{"compound": "α-Al2O3", "space_group": "R-3c", "system": "Cr on Al's site, neutral, 3 unpaired electrons, 1e20 defects/cm³", "method": "HSE06 (partly with r²SCAN force constants) + T-matrix and Boltzmann transport", "remark": "the same calculation in r2SCAN missed its lab check; leaves out scattering by the defect's spin or reorientation", "average mass-only phonon-defect scattering rate at 2 THz [ns⁻¹]": 0.069, "average mass-only phonon-defect scattering rate at 3 THz [ns⁻¹]": 0.42, "average mass-only phonon-defect scattering rate at 4 THz [ns⁻¹]": 1.8, "average mass-only phonon-defect scattering rate at 6 THz [ns⁻¹]": 28, "average mass-only phonon-defect scattering rate at 8 THz [ns⁻¹]": 62, "average mass-only phonon-defect scattering rate at 12 THz [ns⁻¹]": 30}